* Hg2Se7Zn5 (I-4m2): DFT-PBEsol (remark: doubtful: the gap is so narrow that the bands may be inverted) hole mass (harmonic mean over directions) 0.096 m_e
* Cs3NbO4 (Imm2): LAK (remark: doubtful) hole mass (harmonic mean over directions) 4.888 m_e
* HfO2 (Pbcn), under uniaxial strain of +1.5% in the [001] direction, other dimensions fixed: MS-PBEl hole mass (harmonic mean over directions) 2.712 m_e, energy relative to the unstrained cell 2.428 meV/atom, uniaxial stress, positive in tension 4.683 GPa
* C20H16Br2 (P-1), at 1.5 GPa: vdW-DF3-opt1 (remark: doubtful) hole mass (harmonic mean over directions) 3.322 m_e
* cubic double perovskite AlNbO6Sr2, +3% (001) biaxial strain: DFT-r2SCAN (remark: doubtful) hole mass (harmonic mean over directions) 1.225 m_e
* Au2GeS2Se2Sr (P21212): mBEEF hole mass (harmonic mean over directions) 0.718 m_e
* AuBr2Cs (P4/nmm): mTASK hole mass (harmonic mean over directions) 1.364 m_e
* Bi2IInS4 (C2/m), +3% (001) biaxial strain: DFT-PBEsol (remark: doubtful) hole mass (harmonic mean over directions) 0.887 m_e
* YSc3O6 (R-3): vdW-DF (remark: doubtful) hole mass (harmonic mean over directions) 2.211 m_e
* N2Se2Sr5 (C2/m): DFT-PBEsol hole mass (harmonic mean over directions) 1.461 m_e
* MnNiO8Te2 (P-3m1): DFT-PBEsol hole mass (harmonic mean over directions) 0.935 m_e, largest spin moment on one atom 2.441 μB
* SrY2Se4 (P2/m): WC hole mass (harmonic mean over directions) 0.466 m_e
* O8Si2SnZr (I-4), +3% (001) biaxial strain: DFT (LDA) (remark: doubtful) hole mass (harmonic mean over directions) 3.197 m_e
* OZn (P3m1): DFT-PBEsol hole mass (harmonic mean over directions) 0.355 m_e, median energy of the optical transitions 5.736 eV; vs observed: OZn (P63mc): hole mass 0.59 m_e (overall value)
* CN4Si2 (Aea2), under uniaxial strain of +1% in the [010] direction: GFN1-xTB (tight binding) (remark: doubtful) hole mass (harmonic mean over directions) 2.699 m_e
* CaHfO6Pb2 (P4mm): DFT-PBEsol (remark: doubtful) hole mass (harmonic mean over directions) 1.879 m_e